Task: estimate the MS-B86bl result for Co7Mo in P-6m2, No. 187 (remark: doubtful).
Answer: density of states within about 0.2 eV of the Fermi energy 0.800 states/eV per atom, near-EF spin polarization -43.75 % and maximum site-projected spin moment 1.883 Bohr magnetons